MoIr in Pmma; DFT-PBEsol; heat of formation: -0.32 eV atom⁻¹
Al₄NPAs₂ in Pmm2; GAM; heat of formation: 0.15 eV atom⁻¹
Y-Sc-Cu compound YSc₂Cu in Cmcm; DFT-HSE06 (remark: doubtful: it includes the strain energy of another functional's geometry); heat of formation: -0.14 eV atom⁻¹
As₃Se₂SCl₃ in R3; DFT (LDA); heat of formation: -0.49 eV atom⁻¹
titanium gallium carbide (Ti₃GaC) in C2/m; DFT-HSE06 (remark: doubtful: it includes the strain energy of another functional's geometry); heat of formation: -0.70 eV atom⁻¹
Sc4Ir3Ag in R-3m; DFT (LDA) (remark: doubtful: it includes the strain energy of another functional's geometry); heat of formation: -0.88 eV atom⁻¹
Ni₅SiSe₂ in I4/mmm; DFT (LDA) (remark: doubtful: it includes the strain energy of another functional's geometry); heat of formation: -0.47 eV atom⁻¹
ScIn3Al4N8 in P3m1; MACE-MPA-0 (machine-learned potential); heat of formation: -0.82 eV atom⁻¹
Ni-Cu-Zn compound Ni₄Cu₄Zn in I4/mmm; DFT (LDA) (remark: doubtful: it includes the strain energy of another functional's geometry); heat of formation: -0.04 eV atom⁻¹
barium strontium tin sulfide (BaSrSnS₄) in P2₁/m; DFT-PBEsol; heat of formation: -1.44 eV atom⁻¹
Sc-Co-In compound Sc₂Co₃In in P6₃/mmc; DFT-r2SCAN (remark: doubtful); heat of formation: -0.29 eV atom⁻¹
Cd2I3Br in Pm; r2SCAN+D3(BJ); heat of formation: -1.02 eV atom⁻¹
Ba3Sr3Ca in P63/m; DFT-PBEsol; heat of formation: 0.01 eV atom⁻¹
Nb-V-Ir compound NbV₂Ir₅ in Amm2; DFT-r2SCAN; heat of formation: -0.55 eV atom⁻¹
iron tantalum sulfide (FeTa₂S₆) in C2/m; r2SCAN+rVV10; heat of formation: -1.02 eV atom⁻¹
ZrTi₃Ni₄In₂Sb₂ in C2; PET-OMat-S (machine-learned potential); heat of formation: -0.49 eV atom⁻¹